Calculated properties

* rock-salt TaC: DFT-PBE enthalpy of formation -0.59 eV per atom [experimental value: formation enthalpy = -143.09 kJ/mol (298 K)]
* GdAg2 [I4/mmm]: revPBE+D3 unit-cell edge length a 3.670 Å, c 9.265 Å [experimental value: a = 3.728, c = 9.296 Å (MoSi2 type, X-ray diffraction)]